Crystal; Case; Theory; Remark; Result
the aqueous cleavage of the Si-O bond of Si(OH)3-OB(OH)3⁻ (a cluster model of borosilicate glass) by acid hydrolysis with H3O⁺; 3 further explicit waters, etchant at 1 mol/L, associative path; r²SCAN-D4/SMD//B3LYP-D4; this method missed its lab check; "complexation free energy at 25 °C (reactant complex minus separated reactants) -26.2 kJ/mol; G(TS1) − G(separated reactants) for Si–O formation at 25 °C 35.9 kJ/mol; G(adduct intermediate) − G(separated reactants) at 25 °C 29.0 kJ/mol; free energy at 25 °C of the transition state TS2 for Si–O cleavage with 2-fold H transfer relative to the reactants at infinite separation 33.1 kJ/mol; product-complex free energy at 25 °C, referenced to the free reactants -14.0 kJ/mol"
the aqueous cleavage of the Si-Si bond of Si(GeH3)2(OH)-SiH3 (a cluster model of SiGe) by HF; 3 further explicit waters, etchant at 1 mol/L, associative path; ωB97M-V/SMD//B3LYP-D4; this method missed its lab check; "complexation free energy at 25 °C (reactant complex minus separated reactants) 20.3 kJ/mol; first transition-state Gibbs energy referenced to infinitely separated reactants (silicon–fluorine bond formation and 2 hydrogen transfers, 25 °C) 60.2 kJ/mol; G(adduct intermediate) − G(separated reactants) at 25 °C 55.6 kJ/mol; Gibbs energy at 25 °C of the second activated complex (Si–Si bond scission and 2 hydrogen transfers) taking the separated reactants as zero 94.2 kJ/mol; product-complex free energy at 25 °C, referenced to the free reactants -89.8 kJ/mol"
In-As bond breaking by H2O, with assistance from NH3, in the water-solvated In(OH)2(H2O)-AsH2 cluster model of InAs; 3 additional explicit H₂O, etchant at 1 mol L⁻¹, path starting with binding of the new group at the metal center; r²SCAN-D4/SMD//B3LYP-D4; "this method missed its lab check; includes the metal's uptake of water; the metal may hold too few waters"; "complexation free energy at 25 °C (reactant complex minus separated reactants) -20.2 kJ/mol; G(TS1) − G(separated reactants) for In–N formation at 25 °C 0.1 kJ/mol; G(first intermediate) − G(separated reactants) at 25 °C (intermediate with the bond intact and a new non-water group on the metal) -30.0 kJ/mol; ΔG(separated reactants → TS2) at 25 °C with 3 H transfers in TS2 65.0 kJ/mol; relative free energy of the bond-intact second intermediate bearing a new non-aqua ligand on the metal (25 °C, sum of isolated reactants set to zero) 16.3 kJ/mol; relative Gibbs energy of TS3 (In-N scission, 25 °C, separated reactants = 0) 56.3 kJ/mol"
aqueous cleavage of the Si-O bond of Si(OH)3-OGe(OH)3 (a cluster model of SiGe's oxide) by water (helped by H3PO4); 3 additional explicit H₂O, etchant at 1 mol L⁻¹, associative reaction path; LC-ωPBE-D3(BJ)/SMD//B3LYP-D4; this method missed its lab check; "complexation free energy at 25 °C (reactant complex minus separated reactants) 16.6 kJ/mol; G(first intermediate, adduct) − G(separated reactants) at 25 °C 61.7 kJ/mol; ΔG(separated reactants → TS2) at 25 °C with 2 H transfers in TS2 67.7 kJ/mol; G_rel of intermediate 2 (adduct, 25 °C, reference: reactants at infinite separation) 65.5 kJ/mol; ΔG(TS3, H transfer) vs. separated reactants at 25 °C 65.0 kJ/mol; Gibbs energy ΔG at 25 °C of the third intermediate (an adduct) referenced to infinitely separated reactants 64.1 kJ/mol"
F⁻-assisted aqueous reaction Si(NHSiH3)2(OH)-NHSiH3 + H2O (Si–N cleavage, silicon nitride cluster model); 3 additional explicit H₂O, etchant at 1 mol L⁻¹, associative reaction path; ωB97M-V/SMD//B3LYP-D4; this method missed its lab check; "complexation free energy at 25 °C (reactant complex minus separated reactants) 14.6 kJ/mol; ΔG‡(TS1) vs. separated reactants (Si–O formation + H transfer, 25 °C) 87.9 kJ/mol; G(first intermediate, adduct) − G(separated reactants) at 25 °C 74.9 kJ/mol; ΔG(separated reactants → TS2) at 25 °C with 2 H transfers in TS2 90.1 kJ/mol; G_rel of intermediate 2 (adduct, 25 °C, reference: reactants at infinite separation) 43.6 kJ/mol; relative Gibbs energy of TS3 (Si-N scission, 25 °C, separated reactants = 0) 43.6 kJ/mol"
Ge-O bond breaking by acid hydrolysis (H3O⁺, aqueous) in the GeCl2(OH)-OGeH3 cluster model of GeO2; 3 additional explicit H₂O, etchant at 1 mol L⁻¹, associative reaction path; ωB97M-V/SMD//B3LYP-D4; this method missed its lab check; "complexation free energy at 25 °C (reactant complex minus separated reactants) 31.5 kJ/mol; G(TS1) − G(separated reactants) for Ge–O formation at 25 °C 50.7 kJ/mol; G(first intermediate, adduct) − G(separated reactants) at 25 °C 50.6 kJ/mol; G_rel of intermediate 2 (adduct, 25 °C, reference: reactants at infinite separation) 45.7 kJ/mol; Gibbs energy ΔG at 25 °C of the third intermediate (an adduct) referenced to infinitely separated reactants 41.3 kJ/mol; relative Gibbs energy of TS4 (Ge-O bond breaking, 25 °C, separated reactants set to zero) 57.9 kJ/mol"
the aqueous cleavage of the Si-N bond of SiF3-N(SiH3)2 (a cluster model of silicon nitride) by H2F3⁻; 3 further explicit waters, etchant at 1 mol/L, associative path; PBE0-D3(BJ)/SMD//B3LYP-D4; this method missed its lab check; "complexation free energy at 25 °C (reactant complex minus separated reactants) 37.5 kJ/mol; G(TS1) − G(separated reactants) for Si–F formation at 25 °C 39.7 kJ/mol; G(first intermediate, adduct) − G(separated reactants) at 25 °C -11.4 kJ/mol; Gibbs free energy of TS2 (Si–F bond formation with H transfer) relative to the separated reactants at 25 °C 21.5 kJ/mol; G_rel of intermediate 2 (adduct, 25 °C, reference: reactants at infinite separation) 3.9 kJ/mol; relative free energy of TS3 (3 H transfers, 25 °C, isolated reactants = 0) 14.5 kJ/mol"
silicon-germanium bond oxidation reaction between HO2⁻(aq) and Si(OSiH3)2(GeH3)-GeH3 (cluster representation of SiGe with its native oxide on top); 1 M etchant, +3 explicit H2O, multi-step oxidation; PBE0-D3(BJ)/SMD//B3LYP-D4; this method missed its lab check; "complexation free energy at 25 °C (reactant complex minus separated reactants) 25.5 kJ/mol; G(adduct intermediate) − G(separated reactants) at 25 °C 0.6 kJ/mol; free energy of the second transition state (formation of the Ge-O bond with cleavage of the Si-Ge and O-O bonds) with respect to the isolated reactants at 25 °C 5.2 kJ/mol; product-complex free energy at 25 °C, referenced to the free reactants -455.6 kJ/mol"